First-principles data

Within WC, Sc2HfO5 in Cmc2_1, #36 (-2.4% uniaxial strain along [100]) is found to have a ΔE vs. the undeformed cell of 4.816 meV atom⁻¹ and a stress along the uniaxial loading direction (positive for tension) of -4.821 GPa. Within r2SCAN, alpha-anhydrous beryllium sulfate (-3% uniaxial strain along [110]) is found to have a ΔE vs. the undeformed cell of 2.514 meV atom⁻¹ and a stress along the uniaxial loading direction (positive for tension) of -1.740 GPa. Within PBE, PtPdAu6 in P4/mmm, #123 (-1.2% biaxial strain in the (001) plane) (remark: doubtful) is found to have a ΔE vs. the undeformed cell of 1.477 meV atom⁻¹. SiC in Amm2 (+2% biaxial strain in the (001) plane) was studied in non-SCC DFTB (tight binding), where its ΔE vs. the undeformed cell equals 10.73 meV atom⁻¹ and its mean in-plane stress (negative in compression) equals 7.290 GPa. Y2ScAlN4 in R-3m, #166 (+1% biaxial strain in the (10-10) plane) was studied in r2SCAN, where its ΔE vs. the undeformed cell equals 2.753 meV atom⁻¹ and its mean in-plane stress (negative in compression) equals 3.536 GPa. Within PBEsol, t-zirconium oxide (+2% uniaxial strain along [100], other dimensions held) is found to have a ΔE vs. the undeformed cell of 4.579 meV atom⁻¹ and a stress along the uniaxial loading direction (positive for tension) of 7.003 GPa. Pb2OFCl in Cmme, #67 (+2.4% biaxial strain in the (001) plane) was studied in PBE, where its ΔE vs. the undeformed cell equals 4.638 meV atom⁻¹ and its mean in-plane stress (negative in compression) equals 1.449 GPa. Within PBEsol, a freestanding sheet of PtSSe (+0.8% biaxial strain in its plane) is found to have a ΔE vs. the undeformed cell of 1.207 meV atom⁻¹ and an average in-plane stress (tensile positive) of 0.782 N/m. Within MACE-MPA-0 (machine-learned potential), InGaAs2 in P3m1, #156 (-1.6% biaxial strain in the (0001) plane) is found to have a ΔE vs. the undeformed cell of 5.009 meV atom⁻¹ and a mean in-plane stress (negative in compression) of -1.918 GPa. anti-CdCl2-type cesium monoxide (+1% biaxial strain in the (0001) plane) was studied in AM05, where its ΔE vs. the undeformed cell equals 0.653 meV atom⁻¹ and its mean in-plane stress (negative in compression) equals 0.291 GPa. Within PBE, Pb2MoWO8 in I-4, #82 (-3% uniaxial strain along [110]) is found to have a ΔE vs. the undeformed cell of 3.743 meV atom⁻¹ and a stress along the uniaxial loading direction (positive for tension) of -2.579 GPa. Within PBEsol, HfZrO4 in P-4m2 (+4.5% biaxial strain in the (001) plane) is found to have a ΔE vs. the undeformed cell of 74.22 meV atom⁻¹ and a mean in-plane stress (negative in compression) of 22.88 GPa. A freestanding sheet of SnSSe (+0.75% uniaxial strain in its plane, at right angles to a shortest lattice vector) was studied in vdW-DF2, where its ΔE vs. the undeformed cell equals 0.390 meV atom⁻¹ and its uniaxial membrane stress (negative in compression) equals 0.362 N/m. Heusler MgNi2In (-0.75% biaxial strain in the (001) plane) was studied in r2SCAN (remark: doubtful: it includes the strain energy of another functional's geometry), where its ΔE vs. the undeformed cell equals -0.857 meV atom⁻¹. Ga3P2Sb in I-4m2 (-3% biaxial strain in the (110) plane) was studied in PET-MAD-S 1.6+D3(BJ) (machine-learned potential), where its ΔE vs. the undeformed cell equals 15.22 meV atom⁻¹ and its mean in-plane stress (negative in compression) equals -3.736 GPa. Within EAM (force field), W6PtAl in Pm-3, #200 (+1.5% biaxial strain in the (001) plane, other dimensions held) is found to have a ΔE vs. the undeformed cell of 15.97 meV atom⁻¹ and a mean in-plane stress (negative in compression) of 10.06 GPa. Within r²SCAN+D3(BJ), Al3As2Sb in Imm2, #44 (-2% biaxial strain in the (001) plane) is found to have a ΔE vs. the undeformed cell of 7.211 meV atom⁻¹ and a mean in-plane stress (negative in compression) of -2.349 GPa. Within PBE+U, SrCeO3 (strontium cerium oxide) in P3m1, #156 (-3% biaxial strain in the (0001) plane) is found to have a ΔE vs. the undeformed cell of 22.25 meV atom⁻¹ and a mean in-plane stress (negative in compression) of -7.881 GPa. Within PET-OMat-S (machine-learned potential), HfVTi2O8 in Cmm2, #35 (+0.5% biaxial strain in the (100) plane) is found to have a ΔE vs. the undeformed cell of 0.907 meV atom⁻¹ and a mean in-plane stress (negative in compression) of 2.547 GPa. β-trisilicon tetranitride in P6_3/m, #176 (-1% biaxial strain in the (0001) plane) was studied in CHGNet 0.3.0 (machine-learned potential), where its ΔE vs. the undeformed cell equals 2.464 meV atom⁻¹ and its mean in-plane stress (negative in compression) equals -3.731 GPa. Within SevenNet-0 (machine-learned potential), ceria (cerium(IV) oxide) in Fm-3m, #225 (+2% biaxial strain in the (111) plane) is found to have a ΔE vs. the undeformed cell of 6.206 meV atom⁻¹ and a mean in-plane stress (negative in compression) of 3.572 GPa. Within MEAM (force field), Fe5Co3 in C2/m, #12 (+2.4% biaxial strain in the (001) plane, other dimensions held) is found to have a ΔE vs. the undeformed cell of 18.61 meV atom⁻¹ and a mean in-plane stress (negative in compression) of 10.13 GPa. Within PBE, a freestanding sheet of SnHgTeSe (+1.5% uniaxial strain in its plane, at right angles to a shortest lattice vector, other dimensions held) is found to have a ΔE vs. the undeformed cell of 1.539 meV atom⁻¹ and a uniaxial membrane stress (negative in compression) of 0.778 N/m. Within SevenNet-0 (machine-learned potential), ScInO3 in R32, #155 (+1% biaxial strain in the (0001) plane) is found to have a ΔE vs. the undeformed cell of 2.206 meV atom⁻¹ and a mean in-plane stress (negative in compression) of 2.792 GPa. Ca3BN3 in P4/mmm (+2.25% uniaxial strain along [100], other dimensions held) was studied in PET-OMat-S (machine-learned potential), where its ΔE vs. the undeformed cell equals 3.534 meV atom⁻¹ and its stress along the uniaxial loading direction (positive for tension) equals 3.381 GPa. CsCl-type CsAu in Pm-3m (+2.4% uniaxial strain along [001], other dimensions held) was studied in SevenNet-l3i5+D3(BJ) (machine-learned potential), where its ΔE vs. the undeformed cell equals 1.787 meV atom⁻¹ and its stress along the uniaxial loading direction (positive for tension) equals 0.610 GPa. Be4I5Br3 in P1, #1 (-1.5% biaxial strain in the (001) plane) was studied in PET-MAD-S 1.6+D3(BJ) (machine-learned potential), where its ΔE vs. the undeformed cell equals 0.897 meV atom⁻¹ and its mean in-plane stress (negative in compression) equals -0.314 GPa. ZnSnO3 in R32 (+1% biaxial strain in the (0001) plane) was studied in PBEsol, where its ΔE vs. the undeformed cell equals 2.117 meV atom⁻¹ and its mean in-plane stress (negative in compression) equals 3.191 GPa. WSeS in Cm (-2% biaxial strain in the (001) plane) was studied in PBE+D3(BJ), where its ΔE vs. the undeformed cell equals 12.97 meV atom⁻¹ and its mean in-plane stress (negative in compression) equals -5.633 GPa. Within MEAM (force field), Fe2CoNi in Pmma (+1% biaxial strain in the (010) plane) is found to have a ΔE vs. the undeformed cell of 1.858 meV atom⁻¹ and a mean in-plane stress (negative in compression) of 2.497 GPa. Within PET-OMat-S (machine-learned potential), orthorhombic caustic soda (+4.5% biaxial strain in the (001) plane, other dimensions held) is found to have a ΔE vs. the undeformed cell of 7.426 meV atom⁻¹ and a mean in-plane stress (negative in compression) of 2.078 GPa. Rb4HCl3 in P4/mmm, #123 (-1.5% biaxial strain in the (100) plane) was studied in PBE, where its ΔE vs. the undeformed cell equals 2.019 meV atom⁻¹ and its mean in-plane stress (negative in compression) equals -0.412 GPa.